{"formula": "K2PtTe2", "sg": "Immm", "xc": "HSE06+D3", "mean atomic volume [Å^3/atom]": 29.9}
{"formula": "TaCr", "sg": "Pm-3m, No. 221", "xc": "DFT-r2SCAN", "remark": "the magnetic order is undecided", "net spin moment [μB/atom]": 0.41}
{"formula": "L10 FeNi", "sg": "P4/mmm, No. 123", "xc": "r²SCAN+DMFT at 600 K with a fixed double counting, paramagnetic", "band gap of the paramagnetic state from DMFT [eV]": 0.0, "largest DMFT instantaneous on-site magnetic moment (z component) [Bohr magnetons]": 2.47, "maximum single-axis long-lived local moment of the paramagnetic phase from DMFT [Bohr magnetons]": 2.00}
{"formula": "Fe13Ge2", "sg": "P-1", "case": "(110) surface", "xc": "DFT-PBEsol", "E_surf [J/m²]": 2.55}